Be6SiO8 [Pmn21] was studied in r²SCAN, where its net magnetization equals 0.0 Bohr magnetons per atom.

TiMnCo4Zn2 [P4/mmm] was studied in PBEsol, where its net magnetization equals 0.4 Bohr magnetons per atom.

Dy₃Au₃Sb₄ [I4̄3d, #220] was studied in r²SCAN (remark: 4f moments left out), where its net magnetization equals 0.0 Bohr magnetons per atom.

Within r²SCAN, Zr₂GeN₄ [Fd3̄m, #227] is found to have a net magnetization of 0.0 Bohr magnetons per atom.

Within r²SCAN, Zn₃NF₃ [Pm3̄m, #221] is found to have a net magnetization of 0.0 Bohr magnetons per atom.

TiN2 [I4/mmm] was studied in r²SCAN, where its net magnetization equals 0.0 Bohr magnetons per atom.

TlBiSe4 [P4/nbm] was studied in r2SCAN+rVV10, where its net magnetization equals 0.0 Bohr magnetons per atom.

TmAsS [Pnma, #62] was studied in r²SCAN (remark: 4f moments left out), where its net magnetization equals 0.0 Bohr magnetons per atom.

TlCuO [Cmcm, #63] was studied in r2SCAN+U, where its net magnetization equals 0.0 Bohr magnetons per atom.

Within r²SCAN, V₂C [Pnma, #62] is found to have a net magnetization of 0.0 Bohr magnetons per atom.

Within r²SCAN, Al2HfTi5N9H2 [P3m1] is found to have a net magnetization of 0.0 Bohr magnetons per atom.

Within r2SCAN+rVV10, Rb₂Te₂ [Pbam, #55] is found to have a net magnetization of 0.0 Bohr magnetons per atom.

Within r²SCAN, SrCaTe2 [R-3m] is found to have a net magnetization of 0.0 Bohr magnetons per atom.

Within r2SCAN+rVV10, PtTe₆ [R3̄, #148] is found to have a net magnetization of 0.0 Bohr magnetons per atom.

Within r²SCAN, BeCo₂O₄ [Imma, #74] is found to have a net magnetization of 0.0 Bohr magnetons per atom.

Mg2FeF6 [P42/mnm] was studied in r2SCAN+U (remark: the magnetic order is undecided), where its net magnetization equals 0.4 Bohr magnetons per atom.

Ti₅InGaC₃ [R3m, #160] was studied in PBEsol, where its net magnetization equals 0.0 Bohr magnetons per atom.

ScZr₆N₈ [Fm3̄m, #225] was studied in r²SCAN, where its net magnetization equals 0.0 Bohr magnetons per atom.

Within r2SCAN+U, LaGdCuTiO₆ [P1̄, #2] is found to have a net magnetization of 0.0 Bohr magnetons per atom.

Tl₂Ni₂(SO₄)₃ [P2₁3, #198] was studied in r2SCAN+U (remark: the magnetic order is undecided), where its net magnetization equals 0.0 Bohr magnetons per atom.

Mn₆WO₁₂ [R3̄, #148] was studied in r²SCAN, where its net magnetization equals 0.0 Bohr magnetons per atom.

Mo₂SiSe₂S₄ [P2₁/c, #14] was studied in r2SCAN+rVV10, where its net magnetization equals 0.0 Bohr magnetons per atom.

Within r²SCAN, Te₃Se₃ [R3̄, #148] is found to have a net magnetization of 0.0 Bohr magnetons per atom.

Within r2SCAN+rVV10, Sc₃In₂Te₆ [C2/m, #12] is found to have a net magnetization of 0.0 Bohr magnetons per atom.

Within r²SCAN, La₂Ni₂In [P4/mbm, #127] is found to have a net magnetization of 0.0 Bohr magnetons per atom.

BiP [C2/m, #12] was studied in PBEsol, where its net magnetization equals 0.0 Bohr magnetons per atom.

NaBaNb₂O₆ [Fm3̄m, #225] was studied in r²SCAN, where its net magnetization equals 0.0 Bohr magnetons per atom.

Y₃N₂ [Pnma, #62] was studied in r²SCAN, where its net magnetization equals 0.0 Bohr magnetons per atom.

vaterite LuBO₃ [C2/c, #15] was studied in PBE0, where its net magnetization equals 0.0 Bohr magnetons per atom.

Within r2SCAN+rVV10, Li₃Y₄MgSn₄Bi₄ [P4̄2m, #111] is found to have a net magnetization of 0.0 Bohr magnetons per atom.

Within HSE06+D3, Li₂HgSnTe₄ [I4̄2m, #121] is found to have a net magnetization of 0.0 Bohr magnetons per atom.

Within PBEsol, HoVB₄ [P6/mmm, #191] (remark: 4f moments left out) is found to have a net magnetization of 0.0 Bohr magnetons per atom.